HSE06 predicts that a substitutional Si impurity at the Te site in ordered Mg$_{0.75}$Cd$_{0.25}$Te (space group P$\bar{4}$3m, #215) (alloy with ordered site occupancies) has a nearest-neighbor Si-Cd distance (charge state -2) of 2.49 angstrom and a distance of the Si atom from the lattice site, charge -2 of 0.18 angstrom.